DFT results

When a N1 Rh2 Zr6(20-1) slab (C2/m) (outermost layer Zr, subsurface ZrRh) is calculated with r2SCAN, the work function is 3.91 eV. When the (10-11) surface of Ni3In2S2 (R-3m) (ending in NiIn over S) is calculated with r2SCAN, the work function is 4.46 eV. We ran r2SCAN on a L12-ordered CrPt3(100) slab (outermost layer CrPt, subsurface 2 Pt and CrPt) and found that its work function is 4.88 eV. When a Ba14 Li5 N6 Na11(111) slab (F-43m) (outermost layer 3 Na, subsurface Ba) is calculated with r2SCAN, the work function is 2.40 eV. When the (011) surface of Ba2RhPdIn6 (Immm) (ending in half a plane of Pd over Ba) is calculated with r2SCAN, the work function is 3.33 eV. We ran r2SCAN on a Hf5 Si4(001) slab (P4_12_12) (outermost layer Hf, subsurface Si) and found that its work function is 4.20 eV. We ran r2SCAN+rVV10 on a Bi5 La6 Te1(131) slab (C2/m) (outermost layer Bi5 La6 Te1, subsurface Bi5 La6 Te1) and found that its work function is 3.40 eV. We ran r2SCAN on a half-Heusler YPdSb(111) slab (outermost layer half a layer of Y, subsurface Sb) and found that its work function is 2.00 eV. When a B2 Ir5 Mg2 Ti1(110) slab (P4/mbm) (outermost layer 2 Ir, subsurface Mg2Ir2B2) is calculated with r2SCAN, the work function is 4.42 eV. We ran r2SCAN on a Nb3 Si1(101) slab (I-4) (outermost layer Nb, subsurface Nb and Si) and found that its work function is 3.77 eV. When the (10-11) surface of WRu7 (P-6m2) (ending in WRu over 2 Ru) is calculated with r2SCAN, the work function is 4.52 eV. We ran r2SCAN on a Cu1 Pd3 Sc4(100) slab (P4/mmm) (outermost layer half a layer of Sc, subsurface Pd3Cu) and found that its work function is 3.23 eV. When a B1 Nd1 Pt2(10-10) slab (P6_222) (outermost layer 2 Pt, subsurface NdB) is calculated with r2SCAN, the work function is 4.20 eV. When the (301) surface of Ti5O2 (C2/c) (ending in Ti5O2 over Ti5O2) is calculated with r2SCAN, the work function is 3.27 eV. When a Hf2 Pd1 Sb3(100) slab (P-4m2) (outermost layer half a layer of HfSb2, subsurface HfPdSb) is calculated with r2SCAN, the work function is 4.50 eV. When a Ba1 Cu4 Sr3(0001) slab (P3m1) (outermost layer Sr, subsurface 2 Cu and Ba) is calculated with r2SCAN+rVV10, the work function is 2.81 eV.